formula & system & functional & remark & Δ(2γ_int) per solute atom in the Rice-Wang model, solute on the SiC fracture surface (negative = embrittling) [eV] \\
\hline
zinc at the coincidence-lattice interface between Mo(110) and the Si-terminated (111) face of cubic 3C-SiC & solute coverage 1 atom per 0.84 nm², 6:5 coincidence cell, 19.5° rotation, SiC strained 2.3% and 0.2% & DFT-PBEsol & the same calculation in r2SCAN missed its lab check; an idealized interface, with no sites tried inside the SiC; includes a transfer of charge that parted faces wouldn't have & -1.52 \\